Calculations on a bilayer of α-In2Se3 (fourfold side down) on α-In2Se3 (fourfold side up) midway between AcBbA BcCaB and AcBbA CaAbC stacking (under a vertical pressure of 0.5 GPa, sites lettered from the bottom, anions in capitals) with LDA (remark: not checked against measurements; a layer's own planes slip at some shifts, so it may keep its form only by symmetry) yield an energy (enthalpy) relative to AcBbA BcCaB stacking of 28.01 meV per unit cell and an interlayer spacing d (between the facing atomic planes) of 2.958 angstrom.